Calculations on the reaction H2O(g) → O(surface) + H2(g) on hexagonal 4H-SiC(11-20), initially bare, with O adsorbed at 3.7 per nm² (1.07 nm² cell) with rev-vdW-DF2//r2SCAN+rVV10 (remark: r2SCAN+rVV10 missed its lab check on metals; a lower structure may exist; a rebuilt layer, which a real surface needn't reach) yield a ΔEr averaged over coverage from 0 to this value of -1.61 eV. With r2SCAN meta-GGA, we obtain for Pt impurity in tetragonal Nb4N3 in I4/mmm (rich limits set by the pure elements or spontaneous vacancies, ignoring other compounds) (remark: not checked against measurements) an equilibrium activation energy for diffusion by the interstitial mechanism, relative to its most stable site (Nb-rich limit) of 4.47 eV and an equilibrium activation energy for diffusion by the interstitial mechanism, relative to its most stable site (N-rich limit) of 6.10 eV. Calculations on the layered Ruddlesden-Popper perovskite Ca4Ti3O10 ((001) film at +2% biaxial strain, space group Pc, the ideal Ruddlesden-Popper cell's axes a ≤ b) with r2SCAN+rVV10 (remark: this method missed its lab check; the Ruddlesden-Popper cell can't hold tilts that may lower it; the cell is polar, so this may be a frozen ferroelectric's response; r2SCAN+rVV10 missed a lab check of how strain shifts anatase's soft mode) yield a soft-mode wavenumber along a of 131 1/cm, a soft phonon frequency for polarization along b of 131 1/cm, a soft-mode wavenumber along c of 346 1/cm, a Δε_soft/ε_ion along a of 0.16, a ratio of the soft-mode dielectric strength to the ionic permittivity along b of 0.16 and a ratio of the soft-mode dielectric strength to the ionic permittivity along c of 0.23. With LAK on r2SCAN geometries, we obtain for a Zn atom (bonded to 4 O; 2.84 Å from the defect) at interstitial H (charge -1; as a hydroxyl; nearest metals Zn at 2.4 Å, Zn at 2.5 Å, Zn at 2.7 Å, Zn at 2.8 Å and Zn at 2.8 Å) in amorphous In-Zn oxide (In:Zn = 1:5) (remark: such values missed their lab check; a learned potential made the glass; it may ionize in a larger cell; metals trap two of the electrons, and in HSE06 such forms are almost never as stable as charge +1) a ⁶⁷Zn NQCC (C_Q) of 15.7 MHz. Calculations on the aqueous cleavage of the Si-O bond of Si(OSiH3)3-OSiH3 (a cluster model of SiO2) by two HF (3 further explicit waters, etchant at 1 mol/L, its parts already together, associative path) with PBE0-D3(BJ)/SMD//B3LYP-D4 (remark: this method missed its lab check) yield a Gibbs free energy barrier at 25 °C (largest rise from the reactants or any preceding minimum) of 75.5 kJ/mol and a log10 of the Eyring rate constant per bond (s⁻¹) at 25 °C and 1 M preassociated etchant of -0.4. With r2SCAN meta-GGA, we obtain for carbon trapped by the tantalum vacancy in hexagonal TaSi2 in P6222 (C next to 4 Si) a C LVM energy (lowest of 3 modes, fixed host) of 55 meV, an intermediate ħω of the three localized C modes in a rigid host lattice of 77 meV and a highest C vibrational frequency ħω in the rigid-lattice approximation of 80 meV. Calculations on a C dangling bond (backed by three Si) with added OH near the interface of Al2O3 on 4H-SiC(0001) (1.1 Å into the 4H-SiC from interface 2, the C face, (000-1), of 4H-SiC against Al2O3) with HSE06 hybrid DFT (remark: one site in one model; the site was built around H, so may be tight; a lower structure may be missing; the passivant also bonds to other atoms; the passivant doesn't stay bonded at the defect; the defect moves or rebonds away from this site; its depth differs with its charge; not checked against measurements) yield a BE relative to a free OH radical (positive = bound), charge state +1 initial and final of 2.97 eV and a binding energy (positive if bound) relative to a free OH radical (Fermi level at the VBM of 4H-SiC) of 2.85 eV. With r2SCAN ΔSCF on r2SCAN+rVV10 geometries, we obtain for a C atom (in C2F3O2; bonded to 3 F and C) of reacted CF3COOH (split into C2F3O2 (on Zr) and H (on O)) on clean monoclinic ZrO2(-111) surface (coverage 0.75 per nm²) (remark: its lab check passed, but had no case like this; other products may be lower) an EB(C 1s) (adsorbate-free surface E_vac = 0, calibrated to one experimental line) of 297.34 eV. Calculations on a surface N atom (bonded to H and 2 Si, and to Al of the adsorbate; 0.8 Å below the adsorbate-free surface's top heavy atom) beside intact adsorbed AlMe2Cl on amorphous Si3N4 with 4.3 F and 4.3 NH per nm² (coverage 0.86 per nm²) with HSE06 ΔSCF on r2SCAN+rVV10 geometries (remark: its lab check passed, but had no case like this; one small patch, and a learned potential made the glass; the surface is metastable, as it has a lower form) yield an EB(N 1s) (adsorbate-free surface E_vac = 0, calibrated to one experimental line) of 403.79 eV and a N 1s binding energy shift relative to the substrate peak of 0.88 eV. Calculations on a missing oxygen atom with 2 added hydrogen atoms near the interface of o-Hf0.5Zr0.5O2(100) on a-SiO2 (5.9 Å into the orthorhombic Hf0.5Zr0.5O2 from interface 1) with HISS (remark: one site in one model; the passivant doesn't stay bonded at the defect; the same calculation in HSE06 missed its lab check) yield a position of the +4/+2 level above the valence-band top of orthorhombic Hf0.5Zr0.5O2 of 3.03 eV. Calculations on Gd at the Ga position (Gd_Ga) in rhombohedral ZnInGaO4 in R3m (ordered model, neutral, 1e20 defects/cm³, averaged over directions) with HSE06 (partly with r2SCAN force constants) + T-matrix and Boltzmann transport (remark: the same calculation in r2SCAN missed its lab check; the real, disordered material conducts heat much less well) yield a phonon thermal conductivity at 300 K with the defect's mass mismatch but unchanged force constants of 22.3 W m-1 K-1 and a lattice thermal conductivity at 300 K with defect scattering from force-constant changes only of 22.4 W m-1 K-1. Calculations on the reaction O-H* + O-SiCl3* → (O)2SiCl2* + HCl (later ligand exchange; following O-H* + SiCl4 → O-SiCl3* + HCl; the grafted Si is bonded to two O of the surface) on hydroxylated HfO2(-111) of the monoclinic phase, with 2.3 terminal and 2.3 bridging OH groups per nm² (1.31 nm² cell) with transition-state theory on r2SCAN+rVV10 (remark: this method missed its lab check on barriers; other bonds change too; the forward barrier counts from a state in which a bond has already changed; the products lie above the transition state; the saddle may be that of another motion) yield a base-10 logarithm of the rate constant (in s⁻¹) for surmounting the barrier from an intermediate at 100 °C of -2.8, a base-10 logarithm of the rate constant (in s⁻¹) for surmounting the barrier from an intermediate at 200 °C of 0.7, a base-10 logarithm of the rate constant (in s⁻¹) for surmounting the barrier from an intermediate at 300 °C of 3.0 and a base-10 logarithm of the rate constant (in s⁻¹) for surmounting the barrier from an intermediate at 400 °C of 4.6. Calculations on the gas-phase reaction MoCp2 + C6H5OH → MoH(OC6H5)Cp2 (second reactant: a molecular model of a phenolic hydroxyl; surface modeled: an oxidised carbon mask, or a resist) with PW6B95-D3(BJ)//ωB97X-D3(BJ) (remark: not checked against measurements) yield an enthalpy change of the reaction at 298 K of -112.5 kJ/mol. Calculations on a surface Pt atom (bonded to 9 Pt, and to Br of the adsorbate; level with the adsorbate-free surface's top heavy atom; one of 3 alike) beside reacted HBr (split into Br (on Pt) and H (on Pt)) on pristine platinum (111) substrate (coverage 0.94 per nm²) with RPBE ΔSCF on r2SCAN+rVV10 geometries (remark: other products may be lower) yield a Pt 4f7/2 core-level binding energy (CLBE, Fermi-level reference, aligned to one measured peak) of 70.95 eV and a Pt 4f7/2 binding energy shift relative to the substrate peak of -0.11 eV. With RPBE//rev-vdW-DF2, we obtain for the reaction HI* + F* → HF* + I* on Ru(0001) precovered with 11.8 F per nm² (1.02 nm² cell) (remark: an adsorbed state may be short-lived; the barrier may be far too high, as the top wasn't joined to the reactant; a lower path, on which other bonds change too, may exist; no saddle, as the path falls straight to the products) an E_max(proposed path) − E(separately adsorbed products) of 2.59 eV. With PBEsol ΔSCF on r2SCAN+rVV10 geometries, we obtain for a C atom (in C6H16N, which has no bond to the surface; bonded to 3 H and C; one of 3 alike) of reacted NEt3 (turned into C6H16N (with H from the slab, with no bond to the surface)) on hydroxylated anatase TiO2 (001) facet with 4.7 singly coordinated OH groups per nm² (coverage 0.78 per nm²) (remark: the real surface's full reconstruction is left out; other products may be lower) an EB(C 1s) (adsorbate-free surface E_vac = 0, calibrated to one experimental line) of 291.19 eV. With r2SCAN meta-GGA, we obtain for a Ga atom (bonded to 4 O; to 5 O without the defect; 2.29 Å from the defect) at an O vacancy holding one H (charge -1; as H on metal; the missing O was bonded to 1 In and 3 Ga; nearest metals Ga at 1.4 Å, Ga at 2.0 Å, Ga at 2.3 Å, In at 3.1 Å and Ga at 3.3 Å) in a-InGaO (In:Ga = 1:2) (remark: not checked against measurements; a learned potential made the glass; metals trap two of the electrons, and in HSE06 such forms are almost never as stable as charge +1; without the cell's charged background, about 0.2 eV higher per unit of positive charge; with the core hole its sign may differ) an initial-state Ga 1s core-level shift (CLS) from the mean Ga binding energy in the defect-free film of 0.24 eV and an initial-state ΔBE(Ga 1s) vs. the same atom without the defect of 0.29 eV. Calculations on Y on Hf's site next to Y on Hf's site in HfSiO4 in I41/amd (in its lowest form at each charge) with HSE06 hybrid DFT (remark: the pair may not be bound; not checked against measurements) yield a minimum eigenvalue of the elastic dipole tensor P(q = -2), electron chemical potential at the VBM (positive for a defect that expands the host) of 26.1 eV, a second-largest principal value of the elastic dipole tensor Pij at q = -2 with the Fermi level at the valence band edge (positive sign for expansion) of 26.5 eV and a largest principal elastic dipole component, q = -2, Fermi level referenced to and set at the VBM (positive sign for lattice dilation) of 29.3 eV. With r2SCAN with semicore states, we obtain for an O atom (bonded to 1 In and 3 Zn at 1.96 to 2.23 Å) (the higher in coupling of 2 such) in a-InZnO (In:Zn = 1:2) (defect-free, quenched sample 4) (remark: such values missed their lab check; a learned potential made the glass) a ¹⁷O quadrupole coupling C_Q (eQV_zz/h) of 2.72 MHz. With B2GP-PLYP-D3(BJ)//ωB97X-D3(BJ), we obtain for the gas-phase ion-pair formation e⁻ + Mo(NMe2)2 → Mo(NMe2)⁻ + NMe2⁺ (rearranged) + e⁻ (remark: not checked against measurements; spin-contaminated) a thermochemical threshold at 0 K of 8.54 eV. Calculations on the reaction NiCp(NO)* → Ni(Cp)* + NO* on Ni-terminated δ-Ni2Si(100) (axes b < a < c) precovered with 5.7 CH3 per nm² (1.05 nm² cell) with RPBE//rev-vdW-DF2 (remark: the layer rearranges into a higher form than its reference, and a lower one may exist; DFT didn't follow the whole path; the reactant is unbound in this method, so this means little) yield an ETS − EIS, with the adsorbed reactant as initial state of 0.52 eV. Calculations on the gas-phase ligand exchange Nb(CH3O)5 + SiH3N(CH3)2 → Nb(N(CH3)2)(CH3O)4 + SiH3OCH3 with transition-state theory with Eckart tunneling on PW6B95-D3(BJ)//ωB97X-D3(BJ) (remark: not checked against measurements; overstated, as the saddle lies below the reactants) yield a log10(k∞/cm³ molecule⁻¹ s⁻¹) at 100 °C of -15.2, a log10(k∞/cm³ molecule⁻¹ s⁻¹) at 200 °C of -15.5, a log10(k∞/cm³ molecule⁻¹ s⁻¹) at 300 °C of -15.7 and a log10(k∞/cm³ molecule⁻¹ s⁻¹) at 400 °C of -15.8. With HSE06 hybrid DFT, we obtain for Ca at the W position (Ca_W) in 2H-WSe2 (remark: a charge may not be stable; a further charge may be stable) a lowest stable defect charge state of -2 e. With PBEsol with a finer k-mesh on r2SCAN+rVV10 geometries, we obtain for a shorted FeCAP made of (001)-oriented Pca21 Hf0.5Zr0.5O2 and (111)-oriented, titanium-terminated TiN electrodes (8 cation planes thick, ordered alloy, rock-salt TiN strained to fit the film, single domain, polarization counted from cubic fluorite, with Sn in place of all the outermost cations at its top interface, polarized away from the top interface) (remark: the same calculation in HSE06 missed its lab check; an interface reacted; the film became distorted at an interface) an electron barrier height for polarization directed away from the interface of 2.34 eV, an electron injection barrier at the electrode to which the polarization points of 0.52 eV, a φBp at the interface where P points from the electrode into the film of 1.67 eV and an EF − EV at the interface that the polarisation points towards of 3.50 eV. With r2SCAN+rVV10, we obtain for sphalerite-type GaN with Mg and Sn occupying 8.33% and 8.33% of the cation sublattice, respectively (stress-free, one quasi-random Ga40Mg4Sn4N48 cell) an average AIM (Bader) charge of Ga of 1.65 e, an average AIM (Bader) charge of Sn of 2.00 e, an average AIM (Bader) charge of Mg of 1.69 e and an average AIM (Bader) charge of N of -1.68 e. Calculations on InAlP2 (P-4m2) with O on 1.56% of the P sites (3.4×10²⁰ cm⁻³) (ordered alloy, periodic array of neutral dopants, at the undoped r2SCAN lattice, no spin-orbit coupling) with r2SCAN meta-GGA (remark: not checked against measurements) yield a zone-folding-corrected conduction-band group velocity relative to the undoped band's, at the Fermi level that one electron per dopant would give of 0.98, a conduction-band spectral weight after unfolding, at the energy one electron per impurity atom would reach of 93 %, a site-projected CB weight on O (at the filling level for 1 electron/dopant) of 0.5 % and a CB weight on replaced host atom (undoped, at EF for n = N_dopant) of 0.6 %. With PBE0-D3(BJ)/SMD//B3LYP-D4 with no outer waters, we obtain for the reaction [Ir(H2O)6]³⁺ + SO4²⁻ ⇌ [Ir(SO4)(H2O)5]⁺ + H2O in aqueous solution (ligand, in any protonation state: sulfate) (remark: the same calculation in ωB97M-V/SMD missed its lab check; the method's mean absolute error on like measurements is 10.0 log units) a log10 K_assoc at T = 25 °C of 20.6. With DFT (PBEsol), we obtain for a SnS-type SnSiSSe monolayer with Si and S on top and Sn and Se on the bottom (in a form that is relaxed from a start with the two planes slid opposite ways, and the metals close together between the chalcogens, on the polar form's lattice) (remark: not checked against measurements; the gap closes away from the polar form, so it's sensitive to the k-mesh) an energy relative to the polar phase of -411.30 meV per 4-atom cell. Calculations on a single Rh adatom at a close-packed step on vicinal Nb(110) with r2SCAN+rVV10 (remark: this method missed its lab check on metal adatoms; the program warned about an electronic state; the slab's magnetism may be an artefact) yield an adsorption energy at the step foot, relative to the free atom (negative = bound) of -6.719 eV. With PBEsol on HSE06 geometries, we obtain for Ca on Y's site next to F on O's site in cubic Y2O3 in Ia-3 (charge +1, spin 1/2, on the Y site with 6 O at a mean 2.28 Å, about C1 symmetry, nucleus: O with 4 Y at 2.24 to 2.34 Å, 2.84 Å from the atom with the most spin) an isotropic ¹⁷O HFCC of -5.09 MHz, an axial component of the ¹⁷O hyperfine tensor, (A∥ − A_iso)/2 of -15.8 MHz and a ∫(ρ↑ − ρ↓) dV over the atom's Voronoi cell of 0.105 electrons. With HSE06 hybrid DFT, we obtain for Rh on Ta's site in Ta3N5 in Cmcm (on the 8f site with 6 N neighbours at a mean 2.09 Å) (remark: this charge state isn't settled) a Rh–N nearest-neighbour bond length for charge +5 of 1.82 angstrom, a displacement of Rh from the lattice site in charge state +5 of 0.27 angstrom, a Rh–N nearest-neighbour bond length for charge +4 of 1.89 angstrom, a displacement of Rh from the lattice site in charge state +4 of 0.22 angstrom, a Rh–N nearest-neighbour bond length for charge +3 of 1.94 angstrom and a displacement of Rh from the lattice site in charge state +3 of 0.12 angstrom. Calculations on Al(CH3)Cl on the Al/Rh-terminated (110) surface of RhAl at an initial Al(CH3) coverage of 5.9 nm⁻² (1.01 nm² cell) with optB88-vdW//rev-vdW-DF2 (remark: the same calculation in rev-vdW-DF2 missed its lab check on clean surfaces) yield a formation energy (reference phases: Al(s), CH4(g), HCl(g), H2(g)) of -2.05 eV and a change in adsorbate binding energy from the clean surface (positive = weakened, negative = strengthened) of 0.29 eV.